Calculated properties

CaCuNiSi2 (space group I-4m2) | DFT-LDA | density of states within about 0.2 eV of the Fermi energy: 0.487 states/eV per atom
GaAlN2 (space group P4/mmm), +3% uniaxial strain along [100] | DFT (PBEsol) | strain energy per atom: 10.46 meV atom⁻¹ | longitudinal stress in uniaxial tension (+) or compression (−): 12.27 GPa
Br2Cl4Rb2Sn (space group I4/mmm) | DFT (r2SCAN) | electron effective mass: 0.47 mₑ
RuTa2 (space group P-3m1) | DFT (r2SCAN) | ΔH_f: -0.33 eV per atom
ordered AlP0.6As0.4 (space group Imm2) | DFT (r2SCAN) | average volume per atom: 21.4 Å3/atom
HfInZr (space group P4/nmm) | DFT (r2SCAN) | ΔH_f: -0.20 eV per atom
Al2B5N6P (space group R3m), ε_biax = +3% in the (0001) plane | DFT (r2SCAN) | calculated band-gap energy: 0.44 eV
CN2NbW2 (space group Cm) | HSEsol | density of states within about 0.2 eV of the Fermi energy: 0.256 states/eV per atom